{"compound": "Cu1 F1 Se1", "space_group": "C2/m, monoclinic", "method": "r2SCAN+rVV10", "states at the Fermi level per eV per atom of its element (Cu 3d)": 0.42, "states at the Fermi level per eV per atom of its element (Se 4p)": 0.52, "states at the Fermi level per eV per atom of its element (F 2p)": 0.066}
{"compound": "Sc6CoTe2", "space_group": "P-62m", "method": "r2SCAN", "states at the Fermi level per eV per atom of its element (Sc 3d)": 0.81, "states at the Fermi level per eV per atom of its element (Co 3d)": 0.52, "states at the Fermi level per eV per atom of its element (Te 5s)": 0.003, "states at the Fermi level per eV per atom of its element (Te 5p)": 0.040}
{"compound": "ordered MnAs₀.₅P₀.₅", "space_group": "Pmma, orthorhombic", "method": "r2SCAN", "states at the Fermi level per eV per atom of its element (Mn 3d)": 0.46, "states at the Fermi level per eV per atom of its element (As 4s)": 0.030, "states at the Fermi level per eV per atom of its element (As 4p)": 0.30, "states at the Fermi level per eV per atom of its element (P 3p)": 0.30}
{"compound": "Ta5Co4P4", "space_group": "I4/m", "method": "r2SCAN", "states at the Fermi level per eV per atom of its element (Ta 5d)": 0.45, "states at the Fermi level per eV per atom of its element (Co 3d)": 1.00, "states at the Fermi level per eV per atom of its element (P 3p)": 0.077}
{"compound": "ordered Hf₀.₅Zr₀.₅Co", "space_group": "Cmcm, orthorhombic", "method": "r2SCAN", "states at the Fermi level per eV per atom of its element (Hf 5d)": 0.51, "states at the Fermi level per eV per atom of its element (Zr 4d)": 0.61, "states at the Fermi level per eV per atom of its element (Co 3d)": 0.16}
{"compound": "Ba4 Cu11 S2 Te8", "space_group": "Pm, monoclinic", "method": "r2SCAN", "states at the Fermi level per eV per atom of its element (Ba 5d)": 0.038, "states at the Fermi level per eV per atom of its element (Cu 3d)": 0.15, "states at the Fermi level per eV per atom of its element (Te 5s)": 0.004, "states at the Fermi level per eV per atom of its element (Te 5p)": 0.37, "states at the Fermi level per eV per atom of its element (S 3p)": 0.084}
{"compound": "Ag1 Ga4 Y5", "space_group": "P4/mmm, tetragonal", "method": "r2SCAN", "states at the Fermi level per eV per atom of its element (Y 4d)": 0.71, "states at the Fermi level per eV per atom of its element (Ag 4d)": 0.12, "states at the Fermi level per eV per atom of its element (Ga 4s)": 0.038, "states at the Fermi level per eV per atom of its element (Ga 4p)": 0.24}
{"compound": "PbMnO3", "space_group": "P2/c", "method": "r2SCAN+U+rVV10", "states at the Fermi level per eV per atom of its element (Pb 6s)": 0.048, "states at the Fermi level per eV per atom of its element (Pb 6p)": 0.039, "states at the Fermi level per eV per atom of its element (Mn 3d)": 0.14, "states at the Fermi level per eV per atom of its element (O 2p)": 0.092}
{"compound": "MgFe2", "space_group": "P63/mmc", "method": "r2SCAN", "states at the Fermi level per eV per atom of its element (Fe 3d)": 0.40}
{"compound": "Au4 Mg6 Sr1", "space_group": "P6̄m2, hexagonal", "method": "r2SCAN", "states at the Fermi level per eV per atom of its element (Sr 4d)": 0.95, "states at the Fermi level per eV per atom of its element (Au 5d)": 0.051}
{"compound": "Ba1 Cu1 Mg1 Te3", "space_group": "Cmcm, orthorhombic", "method": "r2SCAN+rVV10", "states at the Fermi level per eV per atom of its element (Ba 5d)": 0.12, "states at the Fermi level per eV per atom of its element (Cu 3d)": 0.50, "states at the Fermi level per eV per atom of its element (Te 5s)": 0.005, "states at the Fermi level per eV per atom of its element (Te 5p)": 0.76}
{"compound": "ZrTi2Cu2Zn2", "space_group": "C2/m", "method": "r2SCAN", "states at the Fermi level per eV per atom of its element (Zr 4d)": 0.96, "states at the Fermi level per eV per atom of its element (Ti 3d)": 1.05, "states at the Fermi level per eV per atom of its element (Cu 3d)": 0.12, "states at the Fermi level per eV per atom of its element (Zn 3d)": 0.015}
{"compound": "Ni9Ga2Ge", "space_group": "P4/mmm", "method": "r2SCAN", "states at the Fermi level per eV per atom of its element (Ni 3d)": 0.65, "states at the Fermi level per eV per atom of its element (Ga 4s)": 0.092, "states at the Fermi level per eV per atom of its element (Ga 4p)": 0.096, "states at the Fermi level per eV per atom of its element (Ge 4s)": 0.030, "states at the Fermi level per eV per atom of its element (Ge 4p)": 0.12}
{"compound": "Mg1 Pt2 Y1 Zn2", "space_group": "P3̄m1, trigonal", "method": "r2SCAN", "states at the Fermi level per eV per atom of its element (Y 4d)": 0.54, "states at the Fermi level per eV per atom of its element (Pt 5d)": 0.15, "states at the Fermi level per eV per atom of its element (Zn 3d)": 0.007}
{"compound": "LaPdGa4", "space_group": "Cmcm", "method": "r2SCAN", "states at the Fermi level per eV per atom of its element (La 5d)": 0.37, "states at the Fermi level per eV per atom of its element (La 4f)": 0.10, "states at the Fermi level per eV per atom of its element (Pd 4d)": 0.15, "states at the Fermi level per eV per atom of its element (Ga 4s)": 0.049, "states at the Fermi level per eV per atom of its element (Ga 4p)": 0.22}
{"compound": "La2Mg12Ag7", "space_group": "P-6", "method": "r2SCAN", "states at the Fermi level per eV per atom of its element (La 5d)": 1.53, "states at the Fermi level per eV per atom of its element (La 4f)": 0.11, "states at the Fermi level per eV per atom of its element (Ag 4d)": 0.035}
{"compound": "B2 Mo1 Ru5 Y2", "space_group": "P4/mbm, tetragonal", "method": "r2SCAN", "states at the Fermi level per eV per atom of its element (Y 4d)": 0.28, "states at the Fermi level per eV per atom of its element (Mo 4d)": 0.54, "states at the Fermi level per eV per atom of its element (Ru 4d)": 0.57, "states at the Fermi level per eV per atom of its element (B 2p)": 0.23}
{"compound": "In5 Ti3", "space_group": "P2₁/m, monoclinic", "method": "r2SCAN", "states at the Fermi level per eV per atom of its element (Ti 3d)": 1.04, "states at the Fermi level per eV per atom of its element (In 5s)": 0.035, "states at the Fermi level per eV per atom of its element (In 5p)": 0.16}
{"compound": "Ni3 Ta1 Zn2", "space_group": "P4/mmm, tetragonal", "method": "r2SCAN", "states at the Fermi level per eV per atom of its element (Ta 5d)": 0.80, "states at the Fermi level per eV per atom of its element (Ni 3d)": 0.53, "states at the Fermi level per eV per atom of its element (Zn 3d)": 0.008}
{"compound": "La2Pd4InGe3", "space_group": "P-4m2", "method": "r2SCAN", "states at the Fermi level per eV per atom of its element (La 5d)": 0.78, "states at the Fermi level per eV per atom of its element (La 4f)": 0.090, "states at the Fermi level per eV per atom of its element (Pd 4d)": 0.30, "states at the Fermi level per eV per atom of its element (In 5s)": 0.061, "states at the Fermi level per eV per atom of its element (In 5p)": 0.46, "states at the Fermi level per eV per atom of its element (Ge 4s)": 0.038}
{"compound": "Fe5 Zn4", "space_group": "I4/mmm, tetragonal", "method": "r2SCAN", "states at the Fermi level per eV per atom of its element (Fe 3d)": 0.69, "states at the Fermi level per eV per atom of its element (Zn 3d)": 0.011}
{"compound": "Ag1 Au5 Zn1", "space_group": "P4/mmm, tetragonal", "method": "r2SCAN", "states at the Fermi level per eV per atom of its element (Ag 4d)": 0.035, "states at the Fermi level per eV per atom of its element (Au 5d)": 0.094, "states at the Fermi level per eV per atom of its element (Zn 3d)": 0.009}
{"compound": "Cu2 Sn1 Te3", "space_group": "Fdd2, orthorhombic", "method": "r2SCAN+rVV10", "states at the Fermi level per eV per atom of its element (Cu 3d)": 0.031, "states at the Fermi level per eV per atom of its element (Sn 5s)": 0.035, "states at the Fermi level per eV per atom of its element (Sn 5p)": 0.010, "states at the Fermi level per eV per atom of its element (Te 5s)": 0.003, "states at the Fermi level per eV per atom of its element (Te 5p)": 0.061}
{"compound": "Mg5CuZn", "space_group": "P4/mmm", "method": "r2SCAN", "states at the Fermi level per eV per atom of its element (Cu 3d)": 0.040, "states at the Fermi level per eV per atom of its element (Zn 3d)": 0.003}
{"compound": "Mg4NiCu", "space_group": "P6222", "method": "r2SCAN", "states at the Fermi level per eV per atom of its element (Ni 3d)": 0.49, "states at the Fermi level per eV per atom of its element (Cu 3d)": 0.052}
{"compound": "Ni2Cu3Ga", "space_group": "Cmcm", "method": "r2SCAN", "states at the Fermi level per eV per atom of its element (Ni 3d)": 0.57, "states at the Fermi level per eV per atom of its element (Cu 3d)": 0.14, "states at the Fermi level per eV per atom of its element (Ga 4s)": 0.044, "states at the Fermi level per eV per atom of its element (Ga 4p)": 0.34}
{"compound": "Ni1 Zn3", "space_group": "I4/mmm, tetragonal", "method": "r2SCAN", "states at the Fermi level per eV per atom of its element (Ni 3d)": 0.52, "states at the Fermi level per eV per atom of its element (Zn 3d)": 0.008}
{"compound": "Ba1 Bi3 Sn2", "space_group": "Pmmn, orthorhombic", "method": "r2SCAN+rVV10", "states at the Fermi level per eV per atom of its element (Ba 5d)": 0.29, "states at the Fermi level per eV per atom of its element (Sn 5s)": 0.039, "states at the Fermi level per eV per atom of its element (Sn 5p)": 0.25, "states at the Fermi level per eV per atom of its element (Bi 6s)": 0.016, "states at the Fermi level per eV per atom of its element (Bi 6p)": 0.35}
{"compound": "Ge4 Pt3 Ti1 Y2", "space_group": "P4̄m2, tetragonal", "method": "r2SCAN", "states at the Fermi level per eV per atom of its element (Y 4d)": 0.37, "states at the Fermi level per eV per atom of its element (Ti 3d)": 1.12, "states at the Fermi level per eV per atom of its element (Pt 5d)": 0.20, "states at the Fermi level per eV per atom of its element (Ge 4s)": 0.030, "states at the Fermi level per eV per atom of its element (Ge 4p)": 0.19}
{"compound": "Sc5Ir4Au", "space_group": "P4/mmm", "method": "r2SCAN", "states at the Fermi level per eV per atom of its element (Sc 3d)": 0.23, "states at the Fermi level per eV per atom of its element (Ir 5d)": 0.14, "states at the Fermi level per eV per atom of its element (Au 5d)": 0.084}
{"compound": "Ga3 Si2 Sr3", "space_group": "Cmcm, orthorhombic", "method": "r2SCAN", "states at the Fermi level per eV per atom of its element (Sr 4d)": 0.41, "states at the Fermi level per eV per atom of its element (Ga 4s)": 0.032, "states at the Fermi level per eV per atom of its element (Ga 4p)": 0.30, "states at the Fermi level per eV per atom of its element (Si 3p)": 0.13}
{"compound": "Pd2Si", "space_group": "P4/nmm", "method": "r2SCAN", "states at the Fermi level per eV per atom of its element (Pd 4d)": 0.080, "states at the Fermi level per eV per atom of its element (Si 3p)": 0.17}